DFT results

K₂S₂O₈ (potassium peroxodisulfate) [#2] was studied in hybrid DFT (HSE06), where its calculated Eg (direct) equals 6.37 eV and its calculated Eg (with SOC) equals 6.33 eV.